Calculated properties

compound, case, functional, remark, result
β-gallium(III) oxide, "complex formed by F incorporated on the O sublattice and Ca incorporated on the Ga sublattice, lowest-energy configuration for each charge state", DD-r²SCAN, not checked against measurements, "relaxation volume in charge state +1 with the Fermi level at the valence band maximum 13.6 Å3; relaxation volume ΔV_rel of the +1 charge state, Fermi energy at the conduction band edge 20.8 Å3"
"polar orthorhombic (Pca21) ZrO2 with Y on 3.12% of the cation sites, Gd on 3.12% of the cation sites and compensating vacancies on 1.56% of the O sites", "stress-free, one quasi-random Zr30YGdO63 cell, single domain, axis 1 the long one and 3 along the polarization as counted from fluorite", DFT (LDA), not checked against measurements, stiffness tensor element c44 81 GPa; stiffness tensor element c55 80 GPa; stiffness tensor element c66 114 GPa
gaseous InMe(OH2), name: aqua(methyl)indium, binary-encounter-Bethe (BEB) theory on G0W0 levels//ωB97X-D3(BJ), not checked against measurements, total EI cross section (8 eV) 0.323 Å²; total EI cross section (10 eV) 1.03 Å²; total EI cross section (12 eV) 1.72 Å²; total EI cross section (15 eV) 3.05 Å²; total EI cross section (20 eV) 5.21 Å²; total EI cross section (30 eV) 8.23 Å²
amorphous InGaO_x (In/Ga = 1/2), "O atom (bonded to 1 In and 2 Ga; 3.29 Å from the defect) at an O vacancy (charge +2; the missing O was bonded to 3 Ga; nearest metals Ga at 2.1 Å, Ga at 2.4 Å, Ga at 2.5 Å, In at 3.2 Å and Ga at 3.3 Å)", HSE06 on r²SCAN geometries, such values missed their lab check; a learned potential made the glass, C_Q (e²qQ/h) of ¹⁷O 5.55 MHz
bare TiN(100) facet, "reaction CCTBA → CO* + C11H10Co2O5* (dissociative adsorption), A = 1.16 nm² per surface cell", rev-vdW-DF2//r²SCAN+rVV10, not checked against measurements; a bond of the adsorbed molecule has already changed, adsorption energy before reaction (negative if bound) -2.13 eV
amorphous In-Ga-Zn oxide (In:Ga:Zn = 5:1:6), "Zn atom (with a share of the trapped electrons; neighbours O at 1.90, 1.94 and 2.04 Å; nearest metal In at 2.53 Å; 2.26 Å from the defect) at interstitial H (charge -1; as a hydroxyl; nearest metals Zn at 2.3 Å, Zn at 2.4 Å, Zn at 2.5 Å, In at 2.5 Å and Zn at 2.8 Å)", LAK ΔSCF on r²SCAN geometries, "not checked against measurements; a learned potential made the glass; it may ionize in a larger cell; metals trap two of the electrons, and in HSE06 such forms are almost never as stable as charge +1; without the cell's charged background, about 0.2 eV higher per unit of positive charge", "Zn 2p chemical shift in binding energy, referenced to the average of all Zn sites in the defect-free film -0.31 eV"
"hexagonal La2O3, clean (0001) surface", "ordered monolayer of the sulfonic acid C10H5F17O3S (R-SO3H → RSO3* + H*, R = 1H,1H,2H,2H-perfluorodecyl, H* on a surface anion), 2.49 molecules/nm², 1 per cell", optB88-vdW on rev-vdW-DF2 geometries, this kind of calculation missed its lab check; such changes were mostly too negative; includes a rearrangement of the surface, "vacuum level shift ΔE_vac on coating, excluding band bending -0.35 eV"
bare (110) face of InP, "N atom (bonded to 2 C and Hf; one of 2 alike) of intact adsorbed Hf(NMe2)4, adsorbed at a surface density of 0.68 × 10¹⁴ per cm²", r²SCAN ΔSCF on r²SCAN+rVV10 geometries, not checked against measurements, "shift of the nitrogen 1s binding energy from that of nitrogen bonded to 2 C and one Hf in tetrakis(dimethylamino)hafnium vapour -0.06 eV; initial-state contribution to ΔCEBE(N 1s) w.r.t. N bonded to 2 C and Hf in an isolated Hf(NMe2)4 molecule 1.21 eV; N 1s binding-energy shift due to final-state effects, relative to nitrogen bonded to 2 C and Hf in gaseous tetrakis(dimethylamido)hafnium -1.27 eV"